Simulation summary

GAM gives Sb1 Sc2 Se1 in R3̄m a lowest ω_opt(Γ) (< 0 if imaginary) of 122.9 cm⁻¹.
PBEsol predicts that Ge1 Ru3 in Fm3̄m has a mean density of states in a window of roughly ±0.2 eV centred on EF of 1.394 states/eV per atom, an avg. Fermi velocity vF of 2.276 10⁵ m/s, a spin polarization ratio near the Fermi energy of 6.86 % and a largest local spin magnetic moment μ_spin of 0.900 Bohr magnetons.
r²SCAN+rVV10 gives ordered W₀.₅Mo₀.₅Se₁.₅Te₀.₅ in P3̄m1 a cell volume per atom of 21.9 Å³ per atom.
PET-MAD-S 1.6 (machine-learned potential) gives Br1 F6 Na1 in R3̄m a cell volume per atom of 15.0 Å³ per atom.
r²SCAN+D3(BJ) predicts that Pt2 S6 Zr1 in C2/m has a cell volume per atom of 20.0 Å³ per atom.
r2SCAN gives Na2 Pb1 Se4 Si1 in I4̄2m a 50th-percentile optical transition energy of 4.870 eV.
TM predicts that C₁₄H₁₆N₂Te₆ in P1̄ (at 4 GPa) (remark: doubtful: the gap is so narrow that the bands may be inverted) has a hole eff. mass (directional harmonic avg.) of 1.353 m0.
PET-OMAD-S (machine-learned potential) predicts that Hf3Zr3Ta2N2 in Fmmm has a modulus of rigidity (Hill average) of 70.47 GPa, a Young's modulus E in the Hill approximation of 183.1 GPa, a νH of 0.299, a longitudinal sound velocity vl (polycrystalline) of 4.628 km s⁻¹, a vt (polycrystal) of 2.478 km s⁻¹ and a ΘD (elastic) of 318.3 K.
PBEsol gives Ge2 N1 Zr6 in P3̄1m ((112̄0) in-plane biaxial strain of -2%) a calculated energy gap of 0.00 eV.
HSE06 predicts that Mg2SnCdSe4 in C2/m (+1.5% biaxial strain in the (010) plane, other dimensions held) has a calculated energy gap of 0.82 eV.
r²SCAN+rVV10 gives ordered PbZr₀.₅Ti₀.₅O₃ in Pmm2 (remark: doubtful) an electron effective mass of 1.12 m0.
r²SCAN+rVV10 predicts that ordered MoTe₁.₂₅S₀.₇₅ in Cm (sheared by +3% between the [001] and [010] axes) has a calculated energy gap of 0.73 eV.
LDA predicts that Hf3 S2 Se1 Te3 in R3 (remark: doubtful: it includes the strain energy of another functional's geometry) has a ΔEf of -1.18 eV atom⁻¹.
r²SCAN+D3(BJ) predicts that Nb2 Pt1 Se6 in C2/m (at 2 GPa) has a cell volume per atom of 21.0 Å³ per atom.
LDA predicts that Ba1 Ga2 Ir1 in Cmmm (remark: doubtful: it includes the strain energy of another functional's geometry) has a relative energy vs. the Cmcm polymorph of 67.43 meV atom⁻¹.
PET-OMat-S (machine-learned potential) predicts that SrPdNiGa5 in Imm2 (+4.5% shear strain between [100] and [001]) has an E_strained − E_unstrained of 3.476 meV atom⁻¹ and a tangential stress of 1.338 GPa.
HSE06 predicts that langasite Ba₃Fe₃Si₂TaO₁₄ (ferromagnetic alignment) has a magnetization M of 0.65 μB per atom.
GLLB-SC gives ordered RbTe₀.₇₅Se₀.₂₅ in Pm (+3% biaxial (001) strain at constant perpendicular cell length) a calculated energy gap of 2.17 eV.
WC gives Br5 Cs1 Ni1 Rb1 in Imm2 a magnetization M of 0.12 μB per atom.
optPBE-vdW gives Ba3SrCu4O8 in Cm a ΔEf of -1.89 eV atom⁻¹.
PBEsol+D3(BJ) gives Ag1 Li1 O4 S1 in I4̄ a cell volume per atom of 13.4 Å³ per atom.
MACE-MPA-0 (machine-learned potential) gives ScBi2FeO6 in R-3 an elastic stiffness constant C44 of 42.36 GPa, a νH of 0.274, a longitudinal sound velocity vl (polycrystalline) of 4.706 km s⁻¹, a vt (polycrystal) of 2.626 km s⁻¹ and a ΘD (elastic) of 364.1 K.
PBEsol+DMFT gives Ni1 V1 in R3̄m a largest local d moment surviving at long times in the paramagnet of 0.254 Bohr magnetons, a largest unscreened (instantaneous) d-shell local moment of 1.921 Bohr magnetons and an effective mass enhancement of 1.399.
PBEsol gives Cd1 Pt2 Sc1 in P4/mmm (at 10 GPa) a cell volume per atom of 16.1 Å³ per atom.